crystal	space group	system	method	remark	result
Co₂Al₅	P6₃/mmc	+3% equibiaxial strain in (0001)	r2SCAN	-	electronic density of states near the Fermi level (within about 0.4 eV) 0.297 states/eV per atom; E(ε) − E(0) 21.74 meV/atom; average in-plane normal stress (+ tensile, − compressive) 8.264 GPa
TaNbW2Se8	Pmm2	+0.8% biaxial strain in the (010) plane	GFN1-xTB (tight binding)	-	electronic density of states near the Fermi level (within about 0.4 eV) 0.461 states/eV per atom; E(ε) − E(0) 1.215 meV/atom; average in-plane normal stress (+ tensile, − compressive) 1.318 GPa
WSiC₂	P3m1	at 8 GPa	PBEsol	-	electronic density of states near the Fermi level (within about 0.4 eV) 0.324 states/eV per atom
Li₂Fe₃TeO₈	P6₃mc	+4.5% biaxial strain parallel to (0001), zero out-of-plane strain	PBE	-	electronic density of states near the Fermi level (within about 0.4 eV) 0.441 states/eV per atom; spin polarization ratio near the Fermi energy -51.18 %; maximum site-projected spin moment 3.914 Bohr magnetons; E(ε) − E(0) 29.02 meV/atom; average in-plane normal stress (+ tensile, − compressive) 9.502 GPa
Cu₁₁Ni	P-6m2	-	PBEsol	doubtful	electronic density of states near the Fermi level (within about 0.4 eV) 0.408 states/eV per atom
ZrMo₃Se₃Te₅	Pm	-	PBE+D3(BJ)	-	electronic density of states near the Fermi level (within about 0.4 eV) 0.466 states/eV per atom
Ta2WCo9	R3m	+1.5% uniaxial strain along [0001]	WC	-	electronic density of states near the Fermi level (within about 0.4 eV) 0.969 states/eV per atom
Fe2Ga	Cmmm	-	BLYP	-	electronic density of states near the Fermi level (within about 0.4 eV) 0.855 states/eV per atom; maximum site-projected spin moment 1.971 Bohr magnetons
Ti4CoAl7	Imm2	-	AM05	-	electronic density of states near the Fermi level (within about 0.4 eV) 0.609 states/eV per atom
TaNbAl6	C2/m	C2/m order with 83% unlike pairs	PBE	-	electronic density of states near the Fermi level (within about 0.4 eV) 0.162 states/eV per atom
HfMoN₂	P-6	-	r2SCAN	-	electronic density of states near the Fermi level (within about 0.4 eV) 0.166 states/eV per atom
Au₃Ag₄In₅	Cm	-	PBEsol	-	electronic density of states near the Fermi level (within about 0.4 eV) 0.280 states/eV per atom
Ta4TeSe7	P3m1	-	LDA	-	electronic density of states near the Fermi level (within about 0.4 eV) 0.671 states/eV per atom
Ta₆VC₇	Immm	-	LDA	-	electronic density of states near the Fermi level (within about 0.4 eV) 0.381 states/eV per atom
TaNbN2	P-6	+3% uniaxial strain along [0001], other dimensions held	PBEsol	-	electronic density of states near the Fermi level (within about 0.4 eV) 0.141 states/eV per atom; E(ε) − E(0) 18.64 meV/atom; uniaxial normal stress (compression negative) 17.58 GPa
TaNbMo2S8	Imm2	+1% biaxial strain in the (010) plane	GFN1-xTB (tight binding)	-	electronic density of states near the Fermi level (within about 0.4 eV) 0.427 states/eV per atom; E(ε) − E(0) 2.006 meV/atom; average in-plane normal stress (+ tensile, − compressive) 1.767 GPa
C14 Laves phase NbFe₂	-	-	PBE	-	electronic density of states near the Fermi level (within about 0.4 eV) 1.377 states/eV per atom; spin polarization ratio near the Fermi energy -5.81 %; maximum site-projected spin moment 1.377 Bohr magnetons
Ti₆AlInC₂	Pmma	-1.5% equibiaxial strain in (100)	PBEsol	-	electronic density of states near the Fermi level (within about 0.4 eV) 0.648 states/eV per atom; E(ε) − E(0) 8.399 meV/atom; average in-plane normal stress (+ tensile, − compressive) -5.240 GPa
Hf₂WMo₃N₆	P3m1	-0.75% equibiaxial strain in (0001)	PBEsol	-	electronic density of states near the Fermi level (within about 0.4 eV) 0.343 states/eV per atom; E(ε) − E(0) 2.437 meV/atom; average in-plane normal stress (+ tensile, − compressive) -5.006 GPa
Sn₃NbS₅Se₃	P3m1	-	rev-vdW-DF2	-	electronic density of states near the Fermi level (within about 0.4 eV) 0.453 states/eV per atom
TiNiSi4	P2/c	at 2.5 GPa	PBE	-	electronic density of states near the Fermi level (within about 0.4 eV) 0.344 states/eV per atom
Ta5MoN6	P-6m2	-	PBEsol	-	electronic density of states near the Fermi level (within about 0.4 eV) 0.173 states/eV per atom
Hf₃ZrNb₂N₆	P3m1	-1.2% equibiaxial strain in (0001)	optB88-vdW	-	electronic density of states near the Fermi level (within about 0.4 eV) 0.367 states/eV per atom
AlB5P6	P-62m	-	LDA	doubtful	electronic density of states near the Fermi level (within about 0.4 eV) 0.064 states/eV per atom